Computed values

1. Ge dangling bond (backed by two Ge and one Si) with added Cl near the interface of SiO2 on relaxed Si0.25Ge0.75(001), in the Si0.25Ge0.75, 0.5 Å away from interface 2: HSE06 (remark: one site in one model; shallow levels aren't counted; a lower structure may be missing) stable charge across the gap of Si0.25Ge0.75 0.00 e